DFT results

[B3LYP-D4/C-PCM with no outer waters] uncharged aqueous species [MoO2(C2HO4)2(H2O)2], distorted octahedral, singlet, ligand bound by 2 carboxyl O, protonated at carboxyl O ×2; ligand, in any protonation state: oxalate: shortest Mo–O(carboxyl) bond length = 1.983 Å, largest distance from Mo to a coordinated carboxyl O atom = 2.014 Å, length of the terminal Mo–oxo bond = 1.690 Å, shortest Mo–O_w bond distance = 2.258 Å, length of the longest molybdenum–water bond = 2.337 Å